r2SCAN+U run on CuCrO3 (P-1) finished: volume = 10.1 Å^3/atom
r2SCAN run on trigonal Sc₂Ir₃Zn (No. 164) finished: principal component of the electric field gradient at the scandium site = 0.71 ×10²¹ V/m², asymmetry parameter of the electric field gradient at Sc = 0.00, Sc quadrupolar coupling constant CQ (absolute value) = 3.77 MHz, highest NQR transition frequency for Sc = 0.808 MHz, principal component of the electric field gradient at the zinc site = -0.92 ×10²¹ V/m², asymmetry parameter of the electric field gradient at Zn = 0.00